ordered Mg$_{0.25}$Zn$_{0.75}$O (Cm) | DFT (PBEsol) | total-energy difference E − E(ordered Pc): -0.426 meV per atom